Computed values

Task: estimate the r2SCAN on HSE06 geometries result for Fe_i in 4H-SiC (4H polytype, charge +1, spin 3/2, about C3v symmetry, nucleus: C with 4 Si at 1.89 to 1.94 Å and 1 Fe at 2.36 Å, 2.36 Å from the atom with the most spin, mean of 3 alike) (remark: in a test radical the isotropic part was over 25% off the all-electron value).
Answer: isotropic ¹³C hyperfine coupling a 13.7 MHz and axial ¹³C hyperfine coupling b (A∥ = a + 2b) 2.42 MHz